BHF2_ads on iridium (211) by rev-vdW-DF2 (remark: some starts fell apart, so it may be short-lived) -> longest intra-adsorbate F-B bond length 1.33 Å, intra-adsorbate B–H bond length 1.20 Å